compound & space group & functional & remark & E$_{form}$ [eV/atom] \\
\hline
ZrWTe$_4$ & P2/m, #10 & rev-vdW-DF2 & - & -0.34 \\
W$_3$Ti$_4$MoSi$_8$ & Pm, #6 & rev-vdW-DF2 & doubtful: it includes the strain energy of another functional's geometry & -0.37 \\
Ba$_2$RuNbO$_6$ & P4/mmm, #123 & DFT-PBE & - & -2.37 \\
Ru2CoNi & P-6m2 & DFT-PBEsol & - & 0.14 \\
Lu$_2$SbBi & R$\bar{3}$m, #166 & DFT-PBEsol & - & -0.92 \\
TaWTe$_4$ & P$\bar{6}$m2, #187 & DFT (r2SCAN) & doubtful: it includes the strain energy of another functional's geometry & -0.22 \\
Pb8S3Se5 & Pmm2 & DFT (r2SCAN) & - & -0.67 \\
Y2CoSn8 & P4/mmm & DFT-PBE & - & -0.29 \\